DFT results

## SnO, 2D form, +0.5% biaxial strain in its plane
DFT (PBE) results
computed energy gap: 2.41 eV

## In3GaTe2Se2 (P3m1), +1.5% biaxial strain in the (0001) plane, other dimensions held
r²SCAN+rVV10 results
computed energy gap: 0.35 eV